| Formula | Space group | Case | Method | Remark | Top optical phonon [cm-1] |
|---|---|---|---|---|---|
| CuAgCaSi₂ | I-4m2 | under 4.5 GPa | DFT-r2SCAN | without LO-TO splitting | 469 |